| Formula | System | Theory | Remark | Result |
|---|---|---|---|---|
| bare W(110) slab | H2 adsorbed on a full inhibitor layer of methanesulfonic acid (bound by MeSO3H → CH3SO3* + ½ H2; 6.1 per nm²), 1.48 nm² cell | transition-state theory on rev-vdW-DF2//r²SCAN+rVV10 | r2SCAN+rVV10 missed its lab check on layers' densities and losses | log10 k_des (k_des in s⁻¹) for desorption of the intact molecule at 150 °C 12.9; log10 k_des (k_des in s⁻¹) for desorption of the intact molecule at 250 °C 12.9; log10 k_des (k_des in s⁻¹) for desorption of the intact molecule at 350 °C 12.8; log10 k_des (k_des in s⁻¹) for desorption of the intact molecule at 450 °C 12.8 |
| bare Ru(0001) slab | HfCl4 adsorbed on a full inhibitor layer of CF3COOH (bound by CF3COOH → C2O2F3* + ½ H2; 6.3 per nm²), less one molecule per cell,, 1.57 nm² cell | transition-state theory on optB88-vdW//r²SCAN+rVV10 | not checked against measurements; with estimated vibrations | log10 k_des (k_des in s⁻¹) for desorption of the intact molecule at 150 °C 12.7 |